{"compound": "PdLiH", "space_group": "P4/mmm, tetragonal", "system": "(110) facet, 15.6 Å slab", "method": "DFT-HSE06", "near-Fermi-level density of states (DOS, window half-width ≈ 0.2 eV) [states/eV per atom]": 0.113}